[r²SCAN+rVV10] a-GeSe₂, reaction Se-Se + HBr → Se-Br + H-Se of one molecule with one Se-Se bond, at one 2.41 Å bond picked for a low transition state, with the attacked Se bonded to 1 Ge and 1 Se, and the leaving Se to 1 Ge and 1 Se at an angle of 86° to the bond (remark: barely checked against measurements; a learned potential made the glass; probably about 0.2 eV too low, to judge by coupled cluster on molecules): transition-state energy (relative to the free gas and the empty glass) = 0.75 eV, activation barrier (from the molecule's lowest state beside the bond) = 1.06 eV
[RPBE//r²SCAN+rVV10] six-coordinate site of α-AlF₃(011̄2), reaction Al* + THF(g) → Al(THF)* at a top Al atom (originally bonded to 6 F), 1.92 nm² cell (remark: not checked against measurements; a state may be metastable): reaction energy of the ligand's uptake = -0.58 eV
[r²SCAN molecular dynamics] H/Si(110) (initially one H atop each surface Si) with 0.8 × 10¹⁴ cm⁻² of added HCl, recoil ejection of SiH2 from the surface, kick along the outward normal to the group SiH2 as a whole, which has 2 Si-Si bonds to the surface and whose Si lies 1.36 Å below the highest atom, 1.25 nm² cell at 0 K (remark: this method missed its lab check on differences between elements' cohesive energies; the threshold for a recoil of one of its atoms alone could be quite different): threshold recoil energy = 6.54 eV, ratio of the threshold recoil energy to the frozen-atom removal energy = 1.23
[r²SCAN] heavily S-doped 4H-SiC (P6_3mc) with 6.25% substitution on the C sublattice (3.0×10²¹ cm⁻³), periodic array of neutral dopants, site beside 4 Si (hexagonal), at the undoped r2SCAN lattice, site symmetry 3m (remark: not checked against measurements; the structure may be peculiar to so small a cell; another form is close in energy, and other methods may prefer it): lattice strain along c if the cell were freed = 1.236 %, lattice strain perpendicular to c if the cell were freed = 1.051 %, linear lattice strain per dopant density = 3.68 Å³, computed change in the band gap from the dopants' lattice strain alone = -0.007 eV
[r²SCAN with HSE06 band edges] GaAl3P4 (space group P-43m), Cd on Al's site, an ordered alloy (remark: not converged with the cell's size; this method missed its lab check): transition level above valence band (0/-1) = 0.32 eV, transition level below conduction band (0/-1) = 1.99 eV
[rev-vdW-DF2] chd adsorbed on Mo(110) precovered with 5.3 I per nm², 1.12 nm² cell, chd: 1,3-cyclohexadiene (remark: the layer rearranges into a higher form than its reference, and a lower one may exist): shortest bond from adsorbate C to surface Mo = 2.26 Å, shortest bond from adsorbate H to surface Mo = 2.04 Å, longest C-C bond length within the adsorbate = 1.53 Å, C-H bond length within the adsorbate = 1.15 Å
[r²SCAN] amorphous In-Ga oxide (In:Ga = 1:2), In atom (with a share of the trapped electrons; neighbours O at 2.19, 2.20, 2.23, 2.27 and 2.29 Å; nearest metal In at 2.83 Å; 2.08 Å from the defect) at an O vacancy holding one H (charge -1; as H on metal; the missing O was bonded to 2 In and 2 Ga; nearest metals In at 1.8 Å, Ga at 2.0 Å, In at 2.1 Å, Ga at 2.5 Å and Ga at 3.7 Å) (remark: such values missed their lab check, which had only other elements; a learned potential made the glass; metals trap two of the electrons, and in HSE06 such forms are almost never as stable as charge +1): quadrupole coupling C_Q of ¹¹⁵In = -192 MHz, field-gradient asymmetry η = 0.77
[r²SCAN+rVV10] clean Ge(100)-p(2×2) with buckled dimers, C atom (bonded to 3 H and N; one of 8 alike) of intact adsorbed Sn(NMe2)4, coverage 0.78 per nm² (remark: at best metastable, as a reacted form is lower): shortest bond length C-H = 1.09 Å, longest bond length C-H = 1.10 Å, bond length C-N = 1.45 Å, height above the adsorbate-free surface's top heavy atom = 4.5 Å
[HSE06] alpha-gallium nitride, (Cd_{Ga} + B_{Ga}) complex, charge 0, spin 1/2, about C1 symmetry, nucleus: N with 1 B at 1.65 Å and 3 Ga at 2.00 to 2.01 Å, 2.51 Å from the atom with the most spin: principal ¹⁴N hyperfine value (smallest in size) = 8.42 MHz, principal ¹⁴N hyperfine value (middle in size) = 8.44 MHz, principal ¹⁴N hyperfine value (largest in size) = 22.1 MHz, core-polarization part of the isotropic ¹⁴N hyperfine coupling = -4.46 MHz
[ωB97M-V/SMD//B3LYP-D4] the aqueous oxidation of the Si-Si bond of Si(SiH3)2F-SiH3 (a cluster model of silicon) by H2O2 with F⁻, 3 further explicit waters, etchant at 1 mol/L, its parts already together, multistep oxidation (remark: this method missed its lab check): gas-phase electronic part of the Gibbs energy barrier at 25 °C = 21.8 kJ/mol, continuum solvation part of the Gibbs energy barrier at 25 °C = 38.1 kJ/mol, zero-point part of the Gibbs energy barrier at 25 °C = -12.5 kJ/mol, thermal enthalpy part of the Gibbs energy barrier at 25 °C = -2.4 kJ/mol, entropic (-TΔS) part of the Gibbs energy barrier at 25 °C = 5.2 kJ/mol
[r²SCAN+rVV10] magnesium- and hafnium-codoped wurtzite GaN, with 8.33% and 8.33% of cation sites occupied, respectively, (0001) film at 0% biaxial strain, one quasi-random Ga40Mg4Hf4N48 cell, lowest unconstrained path found for polarization reversal in 48 formula units (remark: not checked against measurements): switching barrier = 103.7 meV per formula unit
[PBE0-D3(BJ) on r²SCAN+rVV10 geometries] methyl-terminated OSG (SiCOH) with Me/Si = 1.0 (Si₂₂C₂₂O₃₃H₆₆ cell), reaction Si-O + H2S → Si-SH + H-O of one molecule with one Si-O bond, at one 1.65 Å bond picked for a low product, with the attacked Si bonded to 3 O and 1 C, and the leaving O to 2 Si at an angle of 128° to the bond (remark: barely checked against measurements; the glass is a bond-switching model; probably about 0.2 eV too low, to judge by coupled cluster on molecules): transition-state energy (relative to the free gas and the empty glass) = 1.68 eV, activation barrier (from the molecule's lowest state beside the bond) = 1.92 eV
[HISS] Ge vacancy near the SiO₂/strained Si₀.₇₅Ge₀.₂₅(110) interface (in-plane lattice parameter of Si), 6.5 Å into the Si0.75Ge0.25 from interface 2, at a site bonded to 1 Ge + 3 Si (remark: one site in one model; shallow levels aren't counted; includes a wider rearrangement of the stack): stable charge with the Fermi level at the VBM of Si0.75Ge0.25 = 0.00 e, stable charge with the Fermi level at the CBM of Si0.75Ge0.25 = -2 e
[ωB97X-D3(BJ)] the transition state of the gas-phase ligand exchange SiF4 + Si(CH3)3(N(CH3)2) → SiF3N(CH3)2 + SiF(CH3)3, singlet path: magnitude of the imaginary frequency = 136 cm-1, total Hirshfeld charge on the first reactant's atoms = -0.21 e
[GGA-PBEsol] single Cu atom adsorbed on a pseudomorphic Co bilayer on Rh(111) (remark: the adatom is metastable, as it's lower once it enters or rearranges the surface; the added element's arrangement is assumed): distance to the nearest Co atom (at its lowest site) = 2.35 Å, height above the clean surface's outermost atom (at its lowest site) = 1.66 Å, Bader charge (at its lowest site) = -0.08 e, magnitude of its Hirshfeld spin moment (at its lowest site) = 0.11 μB
[HSE06 on r²SCAN+rVV10 geometries] monoclinic (P21/c) ZrO2 with Y on 12.5% of the cation sites and compensating vacancies on 3.12% of the O sites, clamped to the polar phase's (111) plane at +2% biaxial strain, in its own lowest orientation, one quasi-random Zr28Y4O62 cell (remark: not checked against measurements; the polar phase is strongly distorted; a more distorted form of the stress-free polar phase is lower): highest filled level relative to the polar Pca21 film's (aligned at the anions) = -0.18 eV, lowest empty level relative to the polar Pca21 film's (aligned at the anions) = -0.11 eV
[binary-encounter-Bethe (BEB) theory on G0W0 levels//ωB97X-D3(BJ)] gaseous AlMe3(NCMe), name: (acetonitrile)trimethylaluminium (remark: not checked against measurements): electron-impact ionization rate coefficient (Maxwellian electrons, kT = 2 eV) = 6.9e-16 m³/s, electron-impact ionization rate coefficient (Maxwellian electrons, kT = 3 eV) = 5.1e-15 m³/s, electron-impact ionization rate coefficient (Maxwellian electrons, kT = 5 eV) = 3.1e-14 m³/s, electron-impact ionization rate coefficient (Maxwellian electrons, kT = 10 eV) = 1.5e-13 m³/s
[r²SCAN on HSE06 geometries] MgO (space group Fm-3m), Li on Mg's site next to Li on Mg's site, charge -1, spin 1/2, about C2v symmetry, nucleus: O with 6 Mg at 2.10 to 2.17 Å, 2.78 Å from the atom with the most spin (remark: HSE06, which gave the structure, may spread the hole too far): quadrupole coupling eQVzz/h of ¹⁷O = -2.11 MHz, net spin on the atom (in its Voronoi cell) = 0.110 electrons
[HSE06] ordinary bond between two As atoms in the near-interface region of Al₂O₃ on (001)-oriented, As-terminated GaAs, 1.0 Å into the GaAs from interface 1, the upper As-terminated (001) face of GaAs against Al2O3, total charge 0, reaction: among the atoms of As-As + HF, a step that breaks As-H and forms As-H (remark: one path at one site in one model; not checked against measurements): energy of the initial state relative to the neutral site alone and HF in the gas = -1.84 eV, energy of the final state relative to the neutral site alone and HF in the gas = -1.29 eV
[r²SCAN+rVV10 with HSE06 band edges] orthorhombic Sb2Se3 (space group Pnma), interstitial Pd, in the growth that favours it most, with chemical potentials relative to the elements of -0.7 eV for Pd (remark: a lower state may be missing; not checked against measurements): formation energy with Fermi level at valence band top (charge -2) = 3.02 eV, formation energy with Fermi level in mid gap = 1.11 eV
[PBEsol ΔSCF on r²SCAN+rVV10 geometries] α-cristobalite SiO₂(101) surface with 4.9 single silanol groups per nm², Zr atom (in a molecule with no bond to the surface; bonded to 4 N) of intact adsorbed Zr(NMe2)4, coverage 0.61 per nm² (remark: its lab check passed, but had no case like this; its calibration, in a metal, may not carry over; at best metastable, as a reacted form is lower; less sure for a transition metal in a compound): core-level Zr 3d5/2 binding energy (from the vacuum level of the adsorbate-free surface, calibrated to one measured line) = 185.71 eV
[HSE06] rutile germanium dioxide (space group P4₂/mnm, no. 136), Ag_{Ge}, net spin 0 μB at charge +1 and 1 μB at charge 0, in a metastable form at charge +1 (remark: such energies were too low in their lab check): vertical emission energy if radiative (electron capture at charge +1) = 2.05 eV, vertical photoionization energy (hole release from charge +1) = 1.73 eV
[r²SCAN ΔSCF on r²SCAN+rVV10 geometries] O(2×1)/W(110) with threefold-hollow adsorption at θ_O = 0.5, F atom (in F5Mo; bonded to Mo; F-Mo 1.85 Å; one of 2 alike) of reacted MoF6 (split into F5Mo (on O and W) and F (on W)), coverage 0.88 per nm² (remark: its lab check passed, but had no case like this; other products may be lower): core-level F 1s binding energy (from the Fermi level, calibrated to one measured line) = 683.68 eV
[HSE06 on r²SCAN+rVV10 geometries] HfO₂ with the monoclinic P21/c structure, Eu acceptors on 12.5% of the cation sublattice, O-site vacancies (3.12%) providing charge compensation, stress-free, one quasi-random Hf28Eu4O62 cell (remark: not checked against measurements; 4f levels left out): computed band gap (counting any defect levels) = 5.32 eV